Calculated properties

DFT-r2SCAN run on a-InGaZnO₄ cooled at a rate of 270 × 10¹² K/s, O atom (bonded to 1 In and 2 Ga; 3.11 Å from the defect) at interstitial H (charge -1; as a hydroxyl; nearest metals Ga at 2.5 Å, Ga at 2.6 Å, Zn at 2.6 Å, In at 2.7 Å and Ga at 2.8 Å) (remark: such values missed their lab check; a learned potential made the glass; it may ionize in a larger cell; metals trap two of the electrons, and in HSE06 such forms are almost never as stable as charge +1; includes a lasting rearrangement of the glass) finished: C_Q(¹⁷O) = 4.56 MHz, asymmetry η_Q of the quadrupole coupling tensor = 0.62